{"formula": "Ag9BS6", "sg": "No. 1", "xc": "HSE06 hybrid DFT", "calculated largest spacing between adjacent energy levels near the Fermi level [eV]": 1.201, "calculated E_gap (HOMO-LUMO) [eV]": 1.201}
{"formula": "Ba2TiSnO6", "sg": "Fm-3m", "case": "neutral Ti-on-Sn antisite, 40-atom cell", "xc": "PBEsol+U", "calculated largest spacing between adjacent energy levels near the Fermi level [eV]": 2.974, "calculated E_gap (HOMO-LUMO) [eV]": 2.974}